DFT results

Formula & Space group & System & Theory & Remark & Result \\
\hline
Ga3 Ti2 & P4/m & relaxed using the r2SCAN functional & r2SCAN + spin-orbit coupling & - & (ρ₀λ)_a, constant mean free path 14.1 ×10⁻¹⁶ Ω m²; ρλ along the c axis at constant λ 19.4 ×10⁻¹⁶ Ω m²; ρλ product (constant mean free path, from the direction-averaged conductivity) 15.5 ×10⁻¹⁶ Ω m² \\
isolated system of one neutral arsenic atom and one neutral barium atom & - & lowest-lying state found, measured from the free-atom dissociation limit & scalar-relativistic LDA & not checked against measurements & two-body interaction energy at 1.3 Å separation 65.81 eV; two-body interaction energy at 1.4 Å separation 44.00 eV; two-body interaction energy at 1.5 Å separation 29.03 eV; two-body interaction energy at 1.6 Å separation 18.82 eV; two-body interaction energy at 1.8 Å separation 7.133 eV; two-body interaction energy at 2 Å separation 1.451 eV \\
wz-AlN:Zn,Si with 16.7% Zn and 16.7% Si as percentages of all cation sites & - & film orientation (0001), 0% biaxial strain, Al32Zn8Si8N48 simulation cell, one quasi-random structure & DFT (LDA) & not checked against measurements & unit-cell dimension a 3.079 Å; c 4.968 Å \\
amorphous-phase InGaZnO4 & - & Ga atom (bonded to 5 O; 3.38 Å from the defect) at an O vacancy holding one H (charge +1; as H on metal; the missing O was bonded to 1 In, 1 Ga and 1 Zn; nearest metals Ga at 1.7 Å, Zn at 2.1 Å, In at 2.3 Å, Zn at 2.8 Å and Zn at 3.0 Å) & LAK on r2SCAN geometries & such values missed their lab check; a learned potential made the glass & ⁷¹Ga quadrupole coupling constant (C_Q) 19.2 MHz \\
short-circuited metal-insulator-metal stack (metal: Mo(110), insulator: wurtzite Al0.67Sc0.33N(0001)) & - & 8 cation planes thick, ordered alloy with zigzag chains of the rarer cation, bcc Mo strained to fit the film, abrupt single-domain model, with 1 N added for each outermost cation at its top interface, polarized toward the top interface, planes counted from the interface that the polarization points away from & r2SCAN+rVV10 & not checked against measurements & layer-resolved out-of-plane cation–anion polar shift (cation layer 7) 0.53 Å; layer-resolved out-of-plane cation–anion polar shift (cation layer 8) 0.55 Å \\
isolated Cl adatom on an unsupported 1T-HfSe2 monolayer & - & - & hybrid DFT (HSE06) & a shallow level, mostly set by the cell's size; depends on the cell's size; one charge is never the lowest in HSE06 (negative U); such values missed their lab check & acceptor ionization energy (0/-1) 0.22 eV; (0/-1) acceptor level below the conduction band 1.14 eV; absolute (0/-1) transition level (vacuum level = 0) -5.92 eV \\
beta-Si3N4 & - & S on the N site, most favourable atomic arrangement for each defect charge & DD-r2SCAN & a doubtful state; its two charges lie on unlike sites or axes; not checked against measurements & (-1/-3) transition level above the valence band 5.35 eV; d(ET − EV)/dp, -1/-3 level -24 meV/GPa; pressure coefficient of the (-1/-3) transition level relative to the conduction band, as depth below the CBM 38 meV/GPa \\
gaseous CFCl2I⁺ & - & doublet, cation of: dichlorofluoroiodomethane & ωB97X-D3(BJ) & - & Hirshfeld spin density on F 0.00; minimum Hirshfeld spin population on any Cl atom 0.00; maximum Hirshfeld atomic spin population for Cl 0.19; Hirshfeld spin density on I 0.81 \\
breakdown of surface-bound CH3 to adsorbed CH2 and one H adatom on rhodium (111) precovered with 7.9 × 10¹⁴ CH3/cm² & - & surface cell area 1.01 nm² & harmonic transition-state theory on r2SCAN+rVV10//rev-vdW-DF2 & the same calculation in rev-vdW-DF2 missed its lab check on clean surfaces' barriers; the layer rearranges into a higher form than its reference, and a lower one may exist; the search may have missed a lower arrangement of the layer; the slab's lower magnetic state isn't used & log10(k1/s⁻¹), forward step, T = 200 °C 9.5; log10(k1/s⁻¹), forward step, T = 300 °C 10.1; log10(k1/s⁻¹), forward step, T = 400 °C 10.5; log10 of the reverse rate coefficient in s⁻¹ per surface site at 300 °C, for unit coverages of the reacting species 10.1 \\
MoOF(ads) on Mo(111) & - & - & detailed balance with unit sticking on optB88-vdW//rev-vdW-DF2 & the same calculation in rev-vdW-DF2 missed its lab check on binding energies & log10 of the thermal desorption rate constant k_des in s⁻¹ at 200 °C -49.3; log10 of the thermal desorption rate constant k_des in s⁻¹ at 300 °C -37.5; log10 of the thermal desorption rate constant k_des in s⁻¹ at 400 °C -29.2 \\
electron-impact ion-pair formation from gas-phase PH2I giving PH2⁺ and I⁻ & - & - & B2GP-PLYP-D3(BJ)//ωB97X-D3(BJ) & not checked against measurements & thermodynamic threshold energy at 0 K 8.95 eV \\
monoclinic (P21/c) Hf0.5Zr0.5O2 with Se on 3.12% of the anion sites & - & σ = 0, single SQS configuration, Hf16Zr16O62Se2 & r2SCAN+rVV10 & not checked against measurements & shortest lattice parameter of the pseudocubic cell 5.143 Å; length of the middle pseudocubic axis 5.242 Å; maximum pseudocubic lattice parameter 5.267 Å \\
gas-phase DEA channel Fe(CO)2(NO) + e⁻ → Fe(CO)2⁻ + NO & - & - & ωB97M-V//ωB97X-D3(BJ) & not checked against measurements; spin-contaminated; a ground state's spin is unsure & thermodynamic threshold energy at 0 K 1.06 eV \\
hydroxylated monoclinic ZrO2(-111) facet bearing 4.5 bridging OH groups per square nanometer & - & reaction HfCpCl3 → Hf(C5H5)Cl2* + Cl* (HfCpCl3 = trichloro(cyclopentadienyl)hafnium), 1.33 nm² supercell, gas pressure 10 Pa & transition-state theory on optB88-vdW//r2SCAN+rVV10 & r2SCAN+rVV10 missed its lab check on sticking probabilities; includes a rearrangement of the surface; the product can fall back, so it assumes a further step that takes 1 s & log10(net TOF / s⁻¹) at 150 °C, without competing reactions 1.6; log10(net TOF / s⁻¹) at 250 °C, without competing reactions 1.2; log10(net TOF / s⁻¹) at 350 °C, without competing reactions 0.9; log10(net TOF / s⁻¹) at 450 °C, without competing reactions 0.7 \\
m-HfO2 (-111) slab in vacuum (P21/c, 5 cation layers) & - & H2O adsorbed on both faces, 2 per 44 Å² on each & r2SCAN+rVV10 & not checked against measurements & average bond distance in metal layer 1 counting inward from the surface (mean of top and bottom) 2.128 Å; average bond distance in metal layer 2 counting inward from the surface (mean of top and bottom) 2.125 Å; average bond distance in metal layer 3 counting inward from the surface (mean of top and bottom) 2.124 Å \\
gas-phase dissociative electron attachment e⁻ + AlMe2(NCO) → AlMe2 + NCO⁻ & - & - & B2GP-PLYP-D3(BJ)//ωB97X-D3(BJ) & not checked against measurements & thermodynamic threshold energy at 0 K 1.97 eV \\
OH-terminated amorphous SiO2 (4.1 OH nm⁻²) & - & band of the antisymmetric Si-O stretch of O bonded to two Si (one mode per cell) at the reacting site after the step O-H* + Si2Cl6 → O-Si(SiCl3)Cl2* + HCl (SiCl3 = trichlorosilyl), cell area 1.5 nm² & r2SCAN+rVV10 & one small patch, and a learned potential made the glass; the product may have lower forms & d_avg of the bonds involved in the stretching mode 1.613 Å; Cartesian harmonic force constant k coupling the two atoms along their bond 27.3 eV/Å² \\
α-BeO & - & Sb on the Be site & r2SCAN with HSE06 band edges & - & ZPL energy for hole capture by the 0 charge state 6.08 eV; relaxation energy E_rel (hole capture, initial charge 0) 1.44 eV; mean phonon energy ħω for hole capture at q = 0 87 meV; HR factor S, lower limit (h⁺ capture, charge state 0) 16.6; crossing-point barrier for nonradiative multiphonon hole capture by the center in charge state 0 3.73 eV; photoluminescence linewidth at room temperature for recombination of a valence-band hole with the defect in charge state 0 0.86 eV \\
interfacial O in the Mo(110)/N-TaN(0001) coincidence interface (N-terminated TaN, WC structure type) & - & most stable interstitial configuration, interfacial area of 1.05 nm² per solute, 15:14 surface-cell matching, rotated 0.4°, strains of 1.4% and -0.7% applied to TaN & DFT (r2SCAN) & not checked against measurements; an idealized interface, with no sites tried inside the TaN & energy change on moving the solute from an interstitial site in bulk Mo to the segregation site -2.38 eV \\
amorphous mixed oxide of indium, gallium and zinc in the atomic proportions 1:3:2 & - & Zn atom (neighbours O at 1.90, 1.94, 2.02, 2.30 and 2.39 Å; nearest metal In at 2.80 Å; 2.41 Å from the defect) at an O vacancy (charge +2; the missing O was bonded to 1 In, 1 Ga and 1 Zn; nearest metals In at 2.4 Å, Zn at 2.4 Å, Ga at 3.2 Å, Ga at 3.3 Å and In at 3.4 Å) & r2SCAN ΔSCF & not checked against measurements; a learned potential made the glass; includes a lasting rearrangement of the glass; without the cell's charged background, about 0.2 eV higher per unit of positive charge & ΔBE(Zn 2p) relative to the Zn mean in the defect-free film 0.42 eV \\
polar orthorhombic (Pca21) HfO2 with Y on 12.5% of the cation sites and Ta on 12.5% of the cation sites & - & stress-free, one quasi-random Hf24Y4Ta4O64 cell & r2SCAN+rVV10 & - & mean Born charge of yttrium 3.99 e; mean Born charge of hafnium 5.23 e; mean Born charge of tantalum 6.20 e; mean Born charge of oxygen -2.60 e \\
gaseous Al(C3H9As)Br3 (C3H9As has SMILES C[As](C)C) & - & from the crystal with space group P21/m, 2 formula units per primitive cell, hypothetical packing copied from the Ga analogue & rev-vdW-DF2 & - & total dipole moment μ_tot 7.23 D; minimum harmonic wave number 20 1/cm; average aluminum–bromine bond length 2.292 Å; average aluminum–arsenic bond length 2.512 Å \\
gaseous GaMe(SiMe3) & - & name: methyl(trimethylsilyl)gallium & binary-encounter-Bethe (BEB) theory on Hartree-Fock orbitals with an ωB97M-V threshold & not checked against measurements & electron-impact total ionization cross section (TICS) at 8 eV 0.443 Å²; electron-impact total ionization cross section (TICS) at 10 eV 1.05 Å²; electron-impact total ionization cross section (TICS) at 12 eV 1.83 Å²; electron-impact total ionization cross section (TICS) at 15 eV 3.53 Å²; electron-impact total ionization cross section (TICS) at 20 eV 7.92 Å²; electron-impact total ionization cross section (TICS) at 30 eV 13.7 Å² \\
Al1 Zr3 & Pm-3m & off-stoichiometric, +0.2 at.% Al & PBEsol + transition-state theory with r2SCAN vibrations & the same calculation in r2SCAN missed its lab check on diffusion in compounds; leaves out a mechanism that could be faster; a lower path may exist & Ea of the formula-unit net-transport diffusivity (not tracer) at 300 °C 2.89 eV; log10 D of whole formula units (D in cm²/s, net transport, not tracer) at 100 °C -42.0; log10 D of whole formula units (D in cm²/s, net transport, not tracer) at 300 °C -28.3; log10 D of whole formula units (D in cm²/s, net transport, not tracer) at 400 °C -24.5 \\
Ca-substituted polar orthorhombic Hf0.5Zr0.5O2 with Ca on 6.25% of cation sites and 3.12% of the O sites vacant to compensate it & - & coherently strained (001) film, -2% biaxial, disorder represented by one Hf15Zr15Ca2O62 quasirandom cell, single ferroelectric domain, 1-axis long, 3-axis parallel to the fluorite-referenced polarization & r2SCAN+rVV10 & not checked against measurements & stiffness coefficient C44 87 GPa; stiffness coefficient C55 84 GPa; stiffness coefficient C66 121 GPa \\
w-GaN:Sc with Sc at 41.7% of cation sites & - & film orientation (0001), -1% biaxial strain, Ga28Sc20N48 simulation cell, one quasi-random structure & r2SCAN+rVV10 & not checked against measurements & unit-cell dimension a 3.300 Å; c 5.246 Å \\
AlN(0001), with NH2 on three in four of the top Al atoms and NH3 on the rest, carrying the product of N-H* + Mo(NtBu)2(NMe2)2 → N-Mo(NtBu)2(NMe2)* + HNMe2 & - & reaction Mo(NtBu)2(NMe2)* + H2 → MoH(NtBu)2* + HNMe2, 1.00 nm² cell & r2SCAN+rVV10 & the polar slab has an unscreened field; the precursor's own reaction is doubtful; the reference surface relaxed to a lower form & H–N separation at the saddle point for the bond that forms 1.37 Å; Mo–H separation at the saddle point for the bond that forms 1.97 Å; interatomic H–H distance at the TS for a bond that breaks 0.97 Å; dTS(Mo–N) of the bond cleaved in the reaction 2.23 Å; TS imaginary frequency (lower bound) 1114 1/cm; zero-point correction to the activation energy measured from the separated reactants 0.11 eV \\
isolated system of one neutral technetium atom and one neutral lanthanum atom & - & lowest-lying state found, measured from the free-atom dissociation limit & scalar-relativistic PBE0 & not checked against measurements & two-body interaction energy at 0.35 Å separation 8972.2 eV; two-body interaction energy at 0.4 Å separation 6189.7 eV; two-body interaction energy at 0.45 Å separation 4457.8 eV; two-body interaction energy at 0.5 Å separation 3293.8 eV; two-body interaction energy at 0.6 Å separation 1857.5 eV; two-body interaction energy at 0.7 Å separation 1068.5 eV \\
gaseous InOBr & - & name: bromooxoindium & r2SCAN-D4//ωB97X-D3(BJ) & not checked against measurements & VIE 9.45 eV; adiabatic IE with rearrangement upon ionization 8.82 eV; vertical electron affinity 1.09 eV; adiabatic electron affinity (AEA) 2.19 eV; VDE of the anion 3.11 eV \\
Ta_Al at the 180° domain wall parallel to (10-10) in hexagonal wurtzite AlN & - & inversion domain boundary of zigzag IDB* type, charge state +2, wall area per defect 93 Å², wall advancing as a flat plane & LDA on r2SCAN+rVV10 geometries & not checked against measurements & clean-wall barrier for an equal wall area 2.976 eV \\
trigonal Te & - & substitutional H impurity & DD-RSH-CAM & a charge may not be stable; a further charge may be stable; this method missed its lab check & most positive thermodynamically stable charge state 1 e; lowest stable charge state q -1 e \\
Ni1 Si2 & Fm-3m & Ge interstitial & PBEsol + defect scattering theory & not checked against measurements; the real crystal may never be dilute in its defects & residual resistivity per atomic percent in the dilute limit 10.1 μΩ cm per at.% \\